Compound, Symmetry, System, Theory, Remark, Result
the second transition state in the aqueous cleavage of the Si-O bond of SiF3-OSO2OH (a cluster model of SiO2 in sulfuric acid) by H3PO4, -, "3 further explicit waters, etchant at 1 mol/L, associative path; at this point: Si-O forms", ωB97M-V/SMD//B3LYP-D4, -, Si-O Wiberg bond order (bond to the leaving group) 0.50; IAO charge on the central Si atom 2.02 e; charge of the departing O atom in the intrinsic atomic orbital basis -0.95 e; bond order (Wiberg) of the nascent Si–O bond 0.04
Rh(CH₃)(CO)₂ adsorbate on Rh(211), -, -, optB88-vdW//rev-vdW-DF2, the same calculation in rev-vdW-DF2 missed its lab check, "formation energy referenced to solid Rh and gas-phase CH₄, H₂O and H₂ 1.93 eV"
gas-phase reaction Al(CH3CH(CH3)O)(C2H5)2 → Al(C2H5)2 + CH3CH(CH3)O, -, -, rev-vdW-DF2//PBE0-D3(BJ), not checked against measurements, molar reaction enthalpy at 298 K 464.0 kJ/mol
amorphous Ga-Zn oxide (Ga:Zn = 5:1), -, "O atom (bonded to 3 Ga; to 4 Ga without the defect; 2.88 Å from the defect) at an O vacancy holding one H (charge -1; as H on metal; the missing O was bonded to 2 Ga and 2 Zn; nearest metals Ga at 1.4 Å, Ga at 1.7 Å, Ga at 2.1 Å, Ga at 3.0 Å and Ga at 3.6 Å)", LAK on r2SCAN geometries, "such values missed their lab check; a learned potential made the glass; metals trap two of the electrons, and in HSE06 such forms are almost never as stable as charge +1", ¹⁷O QCC (C_Q) 4.38 MHz
gas-phase reaction BPhCl2 → BCl2 + Ph, -, -, a collision-limit estimate on CCSD(T)//PBE0-D3(BJ), not checked against measurements, log₁₀ of the upper-bound high-pressure-limit rate coefficient in s⁻¹ at 200 °C -35.0; log₁₀ of the upper-bound high-pressure-limit rate coefficient in s⁻¹ at 300 °C -25.5; log₁₀ of the upper-bound high-pressure-limit rate coefficient in s⁻¹ at 400 °C -18.8
"dissociative electron ionisation of an isolated AlCl₂Br molecule giving neutral AlCl₂, Br⁺ and 2 outgoing electrons", -, -, PBE0-D3(BJ)//ωB97X-D3(BJ), not checked against measurements, thermochemical reaction threshold ΔE(0 K) 15.89 eV
first transition state in the aqueous cleavage of the Hf-O bond of Hf(OH)3-OAl(OH)2(H2O) (a cluster model of doped or mixed HfO2) by HF2⁻, -, "3 further explicit waters, etchant at 1 mol/L, a path on which the metal first binds the new group; at this point: Hf-F forms", B3LYP-D4/C-PCM, -, Hf–O_LG distance (LG: leaving group) 2.177 Å; magnitude of the imaginary frequency ν‡ 120 1/cm; forming Hf–F bond distance 2.903 Å; angle between the forming bond and the leaving-group bond 77 °
4H-carborundum, P6₃mc, "(Hᵢ + Vac_Si) complex, 4H polytype, charge -3, on the Si site with 4 C at 1.88 to 1.89 Å, atom: C with 3 Si at 1.77 to 1.78 Å, 2.1 Å from the defect", HSE06 ΔSCF on r2SCAN geometries, such values missed their lab check, C 1s core-level shift relative to the same site in the perfect crystal -3.01 eV; C 1s core-level shift with respect to the site-averaged pristine bulk value -3.04 eV
"reaction Al(OH)₂(H₂O)-NHAl(OH)₂(H₂O) + CH3COOH (aq, Al-N cleavage, AlN cluster model)", -, "microsolvated by 3 extra waters, 1 mol/L etchant, metal binds the entering ligand first", r2SCAN-D4/SMD//B3LYP-D4, "this method missed its lab check; includes the metal's uptake of water; the metal may hold too few waters; forms with a further bridge, which can be much lower, were left out", "G_rel of the reactant complex (RC) at 25 °C, with the infinitely separated reactants set to zero -14.6 kJ/mol; ΔG_TS1 relative to the sum of the isolated reactants (Al–O bond making, T = 25 °C) 3.7 kJ/mol; ΔG of the intermediate vs. separated reactants (bond intact, new ligand other than H2O on the metal, 25 °C) -26.2 kJ/mol; ΔG‡ of the second TS (Al–N scission with H transfer, 25 °C) measured from the separated reactants 21.3 kJ/mol; Gibbs free energy of the product complex relative to the separated reactants at 25 °C -51.4 kJ/mol"
ZrCp(NMe2)3 adsorbed on β-Si3N4(0001) with 6.0 OH and 6.0 NH per nm², -, "coverage 0.67 per nm², reacted: ZrC11H24N3 (with H from the surface, on O)", HSE06-D3//r2SCAN+rVV10, "not checked against measurements; the surface is metastable, as it has a lower form; other products may be lower", reactive adsorption energy from the gas (negative if exothermic) -1.59 eV
"F2 adsorbed on bare α-quartz SiO2(0001), closed by siloxane bridges", -, "coverage 0.70 per nm², intact", r2SCAN+rVV10, -, net Bader charge of the adsorbate -0.01 e; vacuum-level change caused by the adsorbate 0.02 eV
reaction Ni(tmeda)(C2H5)Cl* → Ni(tmeda)(C2H4)Cl* + H* on Al/Ni-terminated NiAl(110), -, tmeda: tetramethylethylenediamine, optB88-vdW//rev-vdW-DF2, the same calculation in rev-vdW-DF2 missed its lab check, E_a from the adsorbed reactant 1.53 eV